Simulation summary

Calculations on Hg2ReF6 (Cmmm, No. 65) with r2SCAN+rVV10 yield a DOS(E_F) (with SOC) of 0.15 per eV per atom.

Calculations on BaPt4In6 (P-6m2, No. 187) with r²SCAN yield a DOS(E_F) (with SOC) of 0.34 per eV per atom.